Computed values

We ran harmonic transition-state theory on rev-vdW-DF2 on the decomposition step of surface-bound cyclic CH2CH2CH2CH2CH2CH2 to cyclic CH2CH2CH2CH2CH2CH plus adsorbed H on Ir(100) (remark: this method missed its lab check on barriers) and found that its log10(k_f/s⁻¹) at 200 °C is 9.4, its log10(k_f/s⁻¹) at 300 °C is 9.9, its log10(k_f/s⁻¹) at 400 °C is 10.3, its log10 of the reverse rate constant in s⁻¹ at 300 °C, per site at unit coverages is 6.5 and its common logarithm of the reaction probability per molecule striking the surface from the gas at 300 °C is 0.0.
We ran PBEsol on HSE06 geometries on a Na-on-Al substitution in wurtzite AlN (charge -1, spin 1/2, about Cs symmetry, nucleus: Na with 4 N at 2.17 to 2.22 Å, part of the defect, 2.22 Å from the atom with the most spin) and found that its ²³Na nuclear quadrupole coupling constant is 4.76 MHz and its Voronoi spin population of the atom is 0.027 electrons.
We ran DFT-HSE06 on an O vacancy close to the o-HfO2(100)/a-Al2O3 heterointerface (0.1 Å into the orthorhombic HfO2 from interface 2, at a site bonded to 1 Al + 2 Hf) (remark: one site in one model; a metastable level; this method missed its lab check) and found that its vertical charge transition level (-1 → 0, at the charge--1 geometry) above the valence band edge of orthorhombic HfO2 is 4.44 eV, its relaxation energy after the vertical transition from charge -1 to 0 is 1.10 eV and its configuration-coordinate difference ΔQ between the 0 and -1 charge states is 4.5 amu^½ Å.
When a Ti-on-W substitution in 2H-WS2 (net spin 0 μB at charge 0 and 1 μB at charge -1) is calculated with DD-r2SCAN, the configuration-coordinate difference ΔQ between the q = 0 and q = -1 equilibrium geometries is 0.44 amu^½ Å and the ΔR_max between charge states 0 and -1 is 0.01 Å.
When the gas-phase reaction ReMe(CO)5 → Re(CO)5 + Me is calculated with a collision-limit estimate on PBE0-D3(BJ) (remark: not checked against measurements), the upper bound on log10(k∞/s⁻¹) at 200 °C is -6.6, the upper bound on log10(k∞/s⁻¹) at 300 °C is -2.3 and the upper bound on log10(k∞/s⁻¹) at 400 °C is 0.7.
When gaseous ZnEtBr (name: bromo(ethyl)zinc) is calculated with G0W0@ωB97X-D3(BJ)//ωB97X-D3(BJ) (remark: not checked against measurements), the IE of occupied level 8, numbered from the top with degenerate levels merged is 17.5 eV, the IE of occupied level 9, numbered from the top with degenerate levels merged is 17.6 eV, the IE of occupied level 10, numbered from the top with degenerate levels merged is 20.5 eV, the IE of occupied level 11, numbered from the top with degenerate levels merged is 23.6 eV and the IE of occupied level 12, numbered from the top with degenerate levels merged is 24.1 eV.
We ran RPBE//rev-vdW-DF2 on chemisorbed atomic I adlayer on mixed Al/Cu-terminated θ-CuAl2(101) (1.41 nm² cell) (remark: not checked against measurements) and found that its average formation energy per adsorbate at a coverage of 0.7 nm⁻², relative to gas-phase I2 is -1.40 eV, its average formation energy per adsorbate at a coverage of 2.1 nm⁻², relative to gas-phase I2 is -1.40 eV, its average formation energy per adsorbate at a coverage of 3.6 nm⁻², relative to gas-phase I2 is -1.39 eV, its average formation energy per adsorbate at a coverage of 4.3 nm⁻², relative to gas-phase I2 is -1.38 eV, its average formation energy per adsorbate at a coverage of 5.0 nm⁻², relative to gas-phase I2 is -1.25 eV and its average formation energy per adsorbate at a coverage of 6.4 nm⁻², relative to gas-phase I2 is -1.10 eV.
We ran r2SCAN with HSE06 band edges + a polaron self-interaction correction on Ba on Zn's site in MgZnO2 [Pmc21] (an ordered alloy, in the growth that favours it most, with chemical potentials relative to the elements of -4.66 eV for Ba and -2.18 eV for Zn) (remark: the host itself is unstable; the chemical potentials are unsure; not converged with the cell's size; not checked against measurements) and found that its formation energy at the VBM for charge state +1 is 1.33 eV.
When the etch step (*GeH)(*Si)2Si(OH) + HF(g) → (*GeH)(*Si)SiF(OH) + *SiH (HF breaking the Si-Si back bond) on OH/H-terminated Si0.5Ge0.5(100) (OH on dimer Si, H on dimer Ge, on alternate sides of the row) (at a site where one Si atom starts bonded to O at 1.66, Si at 2.35, Si at 2.37, Ge at 2.47 Å, 1.22 nm² cell) is calculated with RPBE//r2SCAN+rVV10 (remark: not checked against measurements; one random arrangement of the alloy), the ΔE_ads before reaction (negative if bound) is -0.30 eV and the reaction energy from the separated reactants to the product is -0.46 eV.
When the short-circuited Rh/o-Hf0.5Zr0.5O2/Rh heterostructure (polar Pca2_1 phase, all layers (111)-oriented) (6 cation planes thick, ordered alloy, fcc Rh strained to fit the film, abrupt single-domain model, polarization counted from cubic fluorite, with 1/2 F added for each outermost cation at its top interface, polarized toward the top interface, at the interface that the polarization points toward) is calculated with r2SCAN+rVV10 (remark: not checked against measurements; the film became distorted at an interface; the film reconstructed here), the number of contacts per unit area between film Hf and electrode Rh atoms is 11.0 per nm², the min. contact length (film Hf to electrode Rh) is 3.11 Å, the average contact length d_avg from hafnium in the film to rhodium in the electrode is 3.45 Å, the number of contacts per unit area between film Zr and electrode Rh atoms is 11.0 per nm², the min. contact length (film Zr to electrode Rh) is 3.13 Å and the average contact length d_avg from zirconium in the film to rhodium in the electrode is 3.48 Å.
When AlH(CH3)2* → Al(CH3)2* + H* on Sc-precovered Al/Sc-terminated Al3Sc(111) (10.3 Sc/nm²) (1.16 nm² cell) is calculated with rev-vdW-DF2 (remark: this method missed its lab check on clean surfaces' barriers; the program warned about an electronic state; it may split as it lands), the reaction barrier measured from the adsorbed reactant is 0.14 eV.
We ran rev-vdW-DF2 on SiH2Cl adsorbed on Si-terminated MnP-type RhSi(011) (axes b < a < c) precovered with 10.1 F per nm² (1.58 nm² cell) (remark: the surface itself rearranges; an adsorbed state may be short-lived; the layer has a lower arrangement that the search missed; may include a further rebuilding of the surface) and found that its q_ads (Bader) is 0.49 e, its Δφ on adsorption is -0.20 eV and its maximum harmonic vibrational wavenumber of the adsorbate is 2010 cm-1.
We ran r2SCAN+rVV10 on the reaction OH* + AcOH → OAc* + H2O (surface group's replacement) on amorphous InGaZnO4 with 6.9 OH per nm² (1.16 nm² cell) (remark: one patch of a glass that a learned potential made) and found that its ZPVE correction to ΔE‡ referenced to the adsorbed reactants is -0.05 eV, its zero-point energy correction to the transition-state energy relative to the separated reactants is -0.03 eV, its vibrational zero-point contribution to the adsorption energy ΔE_ads in the pre-reaction complex is 0.02 eV and its ΔZPE (separated reactants → separated products) is -0.08 eV.
We ran PW6B95-D3(BJ)//ωB97X-D3(BJ) on the gas-phase protolysis Pt(CH3)2CpF + HF → Pt(CH3)CpF2 + CH4 (remark: the same calculation in ωB97M-V missed its lab check on transition metals' reaction enthalpies) and found that its ΔH_rxn at 298 K is 23.8 kJ/mol.
When HNMe2 adsorbed on Si(111), with one F on each top Si atom (coverage 0.87 per nm², intact) is calculated with r2SCAN+rVV10 (remark: an idealized termination; some Bader basins are ill defined), the adsorbate net charge from Bader analysis is 0.10 e.
We ran PBE0-D3(BJ) on r2SCAN+rVV10 geometries on the reaction Ca-O + NH3 → Ca-NH2 + H-O of one molecule with one Ca-O bond in CaMgSi2O6 in non-crystalline form (lowest found in a search over such bonds) (remark: barely checked against measurements; a learned potential made the glass; probably about 0.2 eV too low, to judge by coupled cluster on molecules; the search is unsure in glasses with a metal; the attacked bond doesn't fully break) and found that its reaction barrier measured from the free molecule and the empty glass is 0.57 eV.
When an In atom (bonded to 5 O at 2.09 to 2.25 Å) in a-InGaZnO (In:Ga:Zn = 2:1:3) (defect-free, quenched sample 4) is calculated with LAK on r2SCAN geometries (remark: such values missed their lab check, which had only other elements; a learned potential made the glass; the sign means little, as η is near 1), the QCC C_Q for In-115 is 157 MHz.
When a free-standing (001) film of 6 cation layers cut from monoclinic (P21/c) HfO2 (2×1 cell, bare, doped with 1 Ba for Hf and 1 O vacancy per 53 Å² cell, dopants in the second cation layer) is calculated with one-shot HSE06 on r2SCAN+rVV10 orbitals and geometries (remark: the same calculation in r2SCAN+rVV10 missed its lab check), the E_seg of Ba referenced to the middle of the film, negative = favorable is -1.460 eV per Ba.
We ran HSE06 ΔSCF on r2SCAN geometries on the O atom (of those within 4 Å) whose 1s level changes most at an O vacancy holding two H (charge 0) in a-InGaZnO (In:Ga:Zn = 2:1:2) (remark: not checked against measurements; a learned potential made the glass; some sites include a lasting rearrangement of the glass) and found that its site-averaged O 1s CLS (7 sites, site BE minus mean O BE in the defect-free film) is -0.07 eV, its ΔBE(O 1s) relative to the O mean in the defect-free film (min of 7 sites) is -0.79 eV, its O 1s BE shift vs. the defect-free film's O mean (highest of 7 sites) is 0.75 eV and its 1σ spread of the O 1s core-level binding-energy shift over 7 sites is 0.52 eV.
When the band of the O-H stretch of weakly hydrogen-bonded OH bonded to Si (the lower in wavenumber of 2 such; one mode per cell) at the reacting site before the step O-H* + Hf(NEtMe)4 → O-Hf(NEtMe)3* + HNEtMe on Q³ α-cristobalite SiO2(101) surface (4.9 SiOH nm⁻²) (1.6 nm² cell) is calculated with rev-vdW-DF2, the avg. bond length (stretching bonds) is 0.981 Å.
We ran r2SCAN with half a core hole on an O atom (neighbours Ga at 1.85 Å (which has 4 O), In at 2.16 Å (5 O), In at 2.24 Å (3 O); 3.08 Å from the defect) at an O vacancy (charge 0; the missing O was bonded to 3 In; nearest metals In at 1.6 Å, In at 2.2 Å, In at 2.6 Å, In at 2.8 Å and Ga at 3.0 Å) in amorphous ternary oxide containing indium and gallium in a mole ratio of 3 to 1 (1 eV broadening, energy scale calibrated to ZnO's measured peak) (remark: not checked against measurements; a learned potential made the glass) and found that its X-ray absorption cross-section σ at O K-edge peak 1 of 3 is 1.07 Mb, its oxygen K-edge photoabsorption cross section at peak 2 of 3 is 1.19 Mb and its oxygen K-edge X-ray absorption cross section at peak 3 of 3 is 0.50 Mb.
We ran LAK on r2SCAN geometries on a Ga atom (bonded to 5 O; 3.28 Å from the defect) at interstitial H (charge -1; as H on metal; nearest metals Ga at 1.5 Å, Ga at 2.3 Å, Ga at 2.9 Å, Ga at 3.3 Å and In at 3.4 Å) in amorphous ternary oxide containing indium and gallium in a mole ratio of 1 to 5 (remark: such values missed their lab check; a learned potential made the glass; usually not the lowest form at this charge) and found that its quadrupole interaction constant C_Q of the ⁷¹Ga nucleus is -20.0 MHz.
We ran DFT-HSE06 on a Cr-on-Si substitution in 3C-SiC (3C polytype, charge 0, spin 1, about Td symmetry, nucleus: C with 3 Si at 1.88 Å and 1 Cr at 1.95 Å, 1.95 Å from the atom with the most spin, mean of 4 alike) and found that its smallest-magnitude principal value of the ¹³C hyperfine tensor is -21.4 MHz, its middle principal component of the carbon-13 HFC tensor (ordered by magnitude) is -21.4 MHz, its ¹³C hyperfine tensor eigenvalue with the largest absolute value is -25.9 MHz and its core polarisation term of the ¹³C isotropic HFCC is 4.92 MHz.
We ran optB88-vdW//rev-vdW-DF2 on CH3OH adsorbed on Mo(110) precovered with 1.7 C6H6 per nm² (1.75 nm² cell) (remark: the same calculation in rev-vdW-DF2 missed its lab check on clean surfaces) and found that its E_ads (negative if bound) is -0.79 eV.
We ran rev-vdW-DF2//r2SCAN+rVV10 on the reaction SiHCl2* → SiHCl* + Cl* (decomposition of an adsorbed fragment; the group's Cl moves to a surface Ge atom that is three or more bonds from its site, and its Si atom bonds to a surface Ge atom that is two bonds from its site) at the two atoms of one dimer (Ge-SiHCl2 and Ge-H) on Ge(001) 2×1 surface without co-adsorbates (2.56 nm² cell) (remark: not checked against measurements; a state with two lone dangling bonds may have a lower, spin-polarized form; the reference surface relaxed to a lower form) and found that its energy of the products relative to the reactants is 0.77 eV.
When cobalt interstitial in amorphous ZrO2 (charge +1, Fermi level at mid-gap, mean over cells' lowest sites) is calculated with HSE06 on r2SCAN geometries (remark: not checked against measurements; a learned potential made the glass), the solution energy (atomic Co reference) is -3.59 eV.
We ran r2SCAN+rVV10 on wurtzite GaN co-doped with Be (12.5% of cation sites) and Ti (12.5% of cation sites) (stress-free, one quasi-random Ga36Be6Ti6N48 cell, lowest unconstrained path found for polarization reversal in 48 formula units) (remark: not checked against measurements) and found that its ferroelectric switching barrier is 92.0 meV per formula unit.
We ran ωB97M-V//ωB97X-D3(BJ) on the gas-phase dissociation NbCl5(C2H4) → NbCl4(C2H4) + Cl (remark: not checked against measurements) and found that its bond dissociation energy D_0 is 2.67 eV.
We ran r2SCAN+rVV10 on an SnS-type monolayer of Si2SeTe (Si and Se above, Si and Te below) (lowest form kept from a search in a 3×1 cell, on the polar form's lattice, space group Pm) (remark: not checked against measurements; the gap closes away from the polar form, so it's sensitive to the k-mesh; only roughly relaxed, and may have returned to the polar or another known form) and found that its relative energy (polar phase set to zero) is -155.00 meV per 4-atom cell.
When a W atom (in C4O4W; bonded to 4 C, and to 4 Cu of the surface) of the adsorbed product of the step W(CO)5* → W(CO)4* + CO* (earlier: W(CO)6 dissociates at its bond to CO) on clean Cu(111) surface (coverage 1.14 per nm²) is calculated with PBEsol ΔSCF on r2SCAN+rVV10 geometries (remark: its lab check passed, but had no case like this; its calibration, in a metal, may not carry over; the product may have lower forms; less sure for a transition metal in a compound), the W 4f7/2 BE (vs. E_F, one-point calibration to experiment) is 30.76 eV.
When a complex of a Fe-on-Ga substitution and a Mg-on-Ga substitution in β-Ga2O3 [C2/m] (charge -1, spin 5/2, on the Ga site with 6 O at a mean 2.00 Å and the Ga site with 6 O at a mean 2.00 Å, about C1 symmetry, nucleus: Fe with 6 O at 1.89 to 2.17 Å, part of the defect and with the most spin) is calculated with r2SCAN on HSE06 geometries (remark: transition-metal guests' couplings missed their lab check; the orbital term is left out, and may be large), the isotropic ⁵⁷Fe hyperfine coupling constant A_iso is -16.7 MHz and the ⁵⁷Fe dipolar hyperfine parameter A_dip (A∥ = A_iso + 2A_dip) is 0.11 MHz.
When the aqueous cleavage of the Si-C bond of SiH-CH2 at a corner of the cage Si4(CH2)6, whose other corners bear H (a cluster model of SiC) by acid hydrolysis with H3O⁺ (3 further explicit waters, etchant at 1 mol/L, dissociative path) is calculated with PBE0-D3(BJ)/SMD//B3LYP-D4 (remark: this method missed its lab check; probably too high, as the hydronium must stay beside the bond), the free energy of the pre-reaction complex with respect to the isolated reactants at 25 °C is 30.2 kJ/mol, the Gibbs energy of TS1 with respect to the separated reactants at 25 °C, step with 3 H transfers is 160.8 kJ/mol, the ΔG(IM1) vs. separated reactants (bond intact, 25 °C) is 158.6 kJ/mol, the G_IM2 − ΣG(isolated reactants) at 25 °C (bond-cleaved intermediate with the vacated site unoccupied) is 174.5 kJ/mol and the G(product complex) − G(separated reactants) at 25 °C is -27.4 kJ/mol.